Calculated properties

Calculations on Si-substituted InN (P63mc, In-site dopant fraction 2.78%, dopant density 8.9×10²⁰ cm⁻³) (neutral dopants in a periodic supercell, undoped r2SCAN lattice parameters, without SOC) with HSE06 on r²SCAN geometries (remark: not checked against measurements) yield a VBM energy of the doped crystal relative to the pristine VBM, after alignment at the host cores of -0.034 eV, a Bloch character retained by the valence band edge of 90 %, a Si share of the VB edge of 0.1 %, a doping-induced conduction band edge shift (aligned at the host cores) of -0.113 eV, an unfolded spectral weight of the conduction band minimum of 98 % and a Si contribution to the conduction band minimum of 0.9 %.
With TASK on r²SCAN geometries, we obtain for SiGe:S (F-43m, N_S = 7.3×10²⁰ cm⁻³, 3.12% of Si sites) (ordered alloy, neutral dopants in a periodic supercell, undoped r2SCAN lattice parameters, -43m site symmetry, without SOC) (remark: not checked against measurements; another form is close in energy, and other methods may prefer it; its carriers are neither clearly free nor bound) a VBM energy of the doped crystal relative to the pristine VBM, after alignment at the host cores of -0.109 eV, a Bloch character retained by the valence band edge of 95 % and a S share of the VB edge of 1.9 %.
With r²SCAN on r²SCAN+rVV10 geometries, we obtain for Os-substituted 2H-MoTe2 (P63/mmc, 4.17% of Mo replaced, N_Os = 5.4×10²⁰ cm⁻³) (bulk layered, fixed cell of the undoped crystal (r2SCAN+rVV10), periodic neutral dopants, C2v site, SOC excluded) (remark: not checked against measurements) a VBM energy of the doped crystal relative to the pristine VBM, after alignment at the host cores of -0.052 eV, a Bloch character retained by the valence band edge of 90 %, an Os share of the VB edge of 3.4 %, a doping-induced conduction band edge shift (aligned at the host cores) of -0.001 eV, an unfolded spectral weight of the conduction band minimum of 73 % and an Os contribution to the conduction band minimum of 4.2 %.
Calculations on rutile-phase GeO2 (space group P42/mnm) with 2.08% of the Ge atoms replaced by Ta (7.5×10²⁰ cm⁻³) (neutral dopants in a periodic supercell, undoped r2SCAN lattice parameters, without SOC) with TASK on r²SCAN geometries (remark: not checked against measurements) yield a VBM energy of the doped crystal relative to the pristine VBM, after alignment at the host cores of -0.011 eV, a Bloch character retained by the valence band edge of 99 %, a Ta share of the VB edge of 0.0 %, an exchange splitting of the valence band maximum (minority minus majority spin) of -0.002 eV, a doping-induced conduction band edge shift (aligned at the host cores) of 0.101 eV and an unfolded spectral weight of the conduction band minimum of 84 %.